We ran SevenNet-0 (machine-learned potential) on HgZn$_{7}$S$_{6}$Te$_{2}$ (space group P3m1) and found that its minimum optical phonon frequency ω$_{min}$ at the Γ point (imaginary modes negative) is 20.33 cm-1.